First-principles data

According to r2SCAN, an O atom (bonded to 2 In and 1 Ga; 3.62 Å from the defect) at interstitial H (charge +1; as a hydroxyl; nearest metals Zn at 2.4 Å, In at 2.6 Å, In at 2.7 Å, Ga at 2.9 Å and In at 3.4 Å) in underdense amorphous InGaZnO4 of density 5.53 g/cm³ (remark: such values missed their lab check; a learned potential made the glass; includes a lasting rearrangement of the glass) has an electric quadrupole coupling constant C_Q of the O-17 nucleus of 5.06 MHz and an EFG asymmetry parameter η of 0.52.
At the PBE0-D3(BJ)//ωB97X-D3(BJ) level, the gas-phase dissociative electron attachment e⁻ + SiCpCl → SiCp⁻ (rearranged) + Cl (remark: not checked against measurements; a ground state's spin is unsure) shows a thermodynamic energy threshold E_thr at 0 K of 3.86 eV.